Computed values

Within TPSSh, TiSn2Ge3Se12 [P1] is found to have a computed smallest direct gap of 1.679 eV. θ-Al2O3 [C2/m] (+3.6% uniaxial strain along [100]) was studied in M06, where its computed smallest direct gap equals 7.661 eV. Experiment gives unstrained Al2O3 (α (sapphire), R-3c) a band gap of 8.8 eV. Ga2In2P2AsSb [C2] was studied in hybrid DFT (HSE06), where its computed smallest direct gap equals 0.931 eV. Within MGGAC, SnSiO4 [Cmmm] is found to have a computed smallest direct gap of 3.673 eV. AlCuSSe [I212121] ((010)-plane biaxial strain: +3%) was studied in DFT (r2SCAN), where its computed smallest direct gap equals 1.760 eV. Within GLLB-SC, C3H9ClSi [P21/m] (at 4 GPa) is found to have a computed smallest direct gap of 9.624 eV. Zn3Be2S3Te2 [R3m] was studied in hybrid DFT (HSE06), where its computed smallest direct gap equals 1.502 eV. Within PBEsol0, GaAlTe2 [Cm] is found to have a computed smallest direct gap of 2.420 eV. Within GW (G0W0 from r2SCAN), TiSiO4 [Cmmm] is found to have a computed smallest direct gap of 3.030 eV. Within DFT (PBEsol), BiInRb2Cl6 [R3] is found to have a computed smallest direct gap of 1.790 eV. Within hybrid DFT (HSE06), YScO3 [Pnma] (-3% uniaxial strain along [001], other dimensions held) is found to have a computed smallest direct gap of 6.468 eV and a median energy of the optical transitions of 10.51 eV. TeAsBr [P3m1] (using the TeAsI cell parameters) was studied in PBEsol+D3(BJ), where its computed smallest direct gap equals 0.950 eV. Within PBE0, Cd3ZnS2Te2 [Pm] is found to have a computed smallest direct gap of 1.726 eV. Within GW (G0W0 from HSE06), AlCsS2 [C2/c] (ε_[010] = -2.25%, uniaxial) is found to have a computed smallest direct gap of 5.712 eV. Within hybrid DFT (HSE06), Ga6AsP5 [C222] is found to have a computed smallest direct gap of 2.209 eV. Within r2SCAN+D3(BJ), Sr2NCl [Fd-3m] is found to have a computed smallest direct gap of 1.678 eV.